Computed values

Q: What does transition-state theory on optB88-vdW//r²SCAN+rVV10 give for bis(ethylcyclopentadienyl)ruthenium adsorbed on a full inhibitor layer of (3-aminopropyl)triethoxysilane (bound by APTES + H* → SiC7H18NO2* + C2H6O; 1.4 per nm²), less one molecule per cell, on non-crystalline SiO2 with 4.1 surface OH groups per square nanometer (1.45 nm² cell) (remark: not checked against measurements; one patch of a glass that a learned potential made; the slab has a lower form; with estimated vibrations)?
A: The activation energy of non-dissociative desorption at 250 °C (Arrhenius) is 1.38 eV, the log10 k_des (k_des in s⁻¹) for desorption of the intact molecule at 150 °C is 1.8, the log10 k_des (k_des in s⁻¹) for desorption of the intact molecule at 250 °C is 5.0 and the log10 k_des (k_des in s⁻¹) for desorption of the intact molecule at 350 °C is 7.1.